crystal & space group & system & method & mean outward shift of the defect site's first shell of neighbours [Å] & largest shift of a host atom [Å] \\
\hline
monoclinic Cd$_2$SiMoO$_7$ & Cm & neutral missing O atom (site 4 of 5), 33-atom cell & GGA-PBEsol & -0.081 & 0.219 \\
rhombohedral ordered Sc$_{0.5}$Ga$_{0.25}$Al$_{0.25}$N & R3m & neutral missing N atom (next to 6 Sc), 32-atom cell & GGA-PBE & 0.049 & 0.051 \\
CuInSn2P4 & I-4 & neutral In vacancy, 32-atom cell & GGA-PBEsol & -0.296 & 0.303 \\
tetragonal Al$_8$Y$_3$La & P$\bar{4}$m2 & neutral La antisite on the Y site (next to 12 Al and 4 Y), 24-atom cell & GGA-PBE & 0.029 & 0.038 \\
W2MoS5Te & Cm & neutral S vacancy (site 2 of 5), 27-atom cell & r2SCAN+D3(BJ) & -0.015 & 0.073 \\
orthorhombic MoNb$_2$TiN$_4$ & Pmm2 & neutral missing Nb atom (site 2 of 2), 32-atom cell & GGA-PBEsol & 0.065 & 0.095 \\
rhombohedral GaInO$_3$ & R3c & neutral missing In atom, 40-atom cell & DFT-LDA & 0.139 & 0.232 \\
cubic Th$_3$Y & Pm$\bar{3}$m & neutral Th antisite on the Y site, 32-atom cell & r²SCAN & -0.010 & 0.010 \\